Computed values

trigonal Rb2NaIrBr6 in P-3m1, No. 164, (10-10)-oriented surface, 12.7 Å film | DFT-HSE06 | electron affinity (EA): 2.52 eV
rhombohedral La3ScO6 in R3, No. 146 | DFT-PBEsol | bulk modulus B: 119 GPa
GeNO2 in Pm, neutral O vacancy (site 3 of 4), 32-atom cell, from the pure elements | HSE06+D3(BJ) (remark: doubtful: it includes the strain energy of another functional's geometry) | formation energy: 3.79 eV
Cu5Al, (10-10)-oriented film, about 8 Å thick ({11-20} on the underlying hexagonal axes), with Ru for the outermost Cu | SOGGA | DOS within ~0.2 eV of EF: 0.830 states/eV per atom
orthorhombic ordered Cd0.25Hg0.75S in Pmn21, No. 31, Zn_Cd, 1 in 4 | DFT-r2SCAN | ΔE_sub: -0.28 eV
monoclinic Ta2NbCN2 in Cm, No. 8, Vac_N^{×} (next to 4 Nb and 2 Ta), 36-atom cell, from the pure elements | DFT-PBEsol | formation energy: 4.15 eV
cubic TiAuZn2 in F-43m, No. 216, (110)-oriented surface, 8.8 Å film | DFT-PBEsol | DOS within ~0.2 eV of EF: 0.626 states/eV per atom
orthorhombic CaMgCu in Pbcm, No. 57, (100)-oriented surface, 5.7 Å film | DFT-r2SCAN | E_surf: 0.69 J/m^2
hexagonal HfPtGe in P-62m, No. 189 | DFT-PBEsol (remark: without LO-TO splitting) | top zone-centre optical mode: 250 cm⁻¹
Ca2MgPd4Sb3 in P-4m2, neutral Ca-on-Sb antisite (5-fold site), 30-atom cell | r2SCAN+SOC | DOS within ~0.4 eV of EF: 0.385 states/eV per atom
monoclinic Cd6SSe4Te in C2, No. 5 | DFT-r2SCAN | average electron effective mass: 0.10 m_0
ordered Hf0.8Zr0.2S0.2Te1.8, Vac_Hf^{×} (site 2 of 4) in a sheet, 30-atom cell, from the pure elements | DFT-PBEsol (remark: doubtful: the cell, or its vacuum, may be too small for this result) | formation energy: 4.19 eV
monoclinic PbCd3S4 in Cm, No. 8, N_S (next to 3 Cd), 1 in 16 | DFT-r2SCAN | unit-cell edge length a: 14.90 angstrom | b-axis length: 4.225 angstrom | unit cell dimension c: 6.916 angstrom | mean dopant-site bond length (CN = 3): 2.225 angstrom | relative change in mean atomic volume: -1.918 %
monoclinic CuBSSe in Cc, No. 9, (010)-oriented surface, 10.8 Å film | HISS | calculated smallest valence-to-conduction band gap at the same k-point: 2.804 eV
tetragonal SrRuAgP in P4/nmm, No. 129, (100)-oriented surface, 6.0 Å film | DFT-PBEsol | work function: 3.78 eV
monoclinic ScInAlN3 in C2/c, No. 15, (010)-oriented surface, 14.0 Å film | DFT-HSE06 | electron affinity (EA): 4.39 eV
trigonal Ru2Co3Ni in P3m1, No. 156, (11-20)-oriented surface, 5.2 Å film | DFT-HSE06 (remark: doubtful: it includes the strain energy of another functional's geometry) | E_surf: 2.31 J/m^2
monoclinic K3Mg2ZnAs3O12 in C2, No. 5 | DFT-r2SCAN | volume: 17.4 Å^3/atom
hexagonal Mn3Ge in P63/mmc, Pt substituting for Ge, 1 in 6 | PBEsol+DMFT | long-time d-shell moment in the paramagnet (maximum over sites): 3.229 Bohr magnetons | instantaneous d-shell moment (maximum over sites): 3.472 Bohr magnetons
Cu2GeSeTe2 in Imm2, (100) surface, 8.5 Å film | DFT-HSE06 | calculated energy band gap: 0.00 eV
orthorhombic WCo5Pt6 in Cmmm, No. 65 | PET-OMat-S (machine-learned potential) | bulk modulus B: 193 GPa
orthorhombic CuSbSe in Pmn21, No. 31, (100)-oriented surface, 9.6 Å film | DFT-r2SCAN | average distance from each atom to its closest neighbor: 2.485 angstrom | vertical distance between the film's topmost and bottommost nuclei: 7.649 angstrom | shortest interatomic distance d_min: 2.399 angstrom
tetragonal ordered Cd0.5Hg0.5Se0.5Te0.5 in P-4m2, No. 115 | AM05 | calculated highest occupied to lowest unoccupied eigenvalue gap: 0.000 eV
cubic RhCo3 in Pm-3m, No. 221 | DFT-r2SCAN (remark: doubtful) | shear modulus (VRH average): 99.81 GPa | Hill Young's modulus EH: 258.8 GPa | elastic constant C11: 289.9 GPa | elastic constant C12: 173.2 GPa | elastic constant C44: 143.0 GPa | ν (Hill average): 0.297